At the r2SCAN+rVV10 level, a full inhibitor layer of HCOOH (bound by HCOOH + OH* → CHO2* + H2O) on amorphous Al2O3 with 7.2 OH/nm² (1.11 nm² cell, 4.5 molecules per nm²) (remark: one patch of a glass that a learned potential made; sensitive to the site; the slab has a lower form) shows a ⟨d(O–Al)⟩ for bonds to the surface of 1.92 Å, a ⟨d(C–Al)⟩ for bonds to the surface of 2.37 Å, a mean Q_Bader of a molecule's largest adsorbed fragment of -0.87 e and a μ_cell(inhibited) − μ_cell(uninhibited), positive for the positive end outward of 0.00 e Å.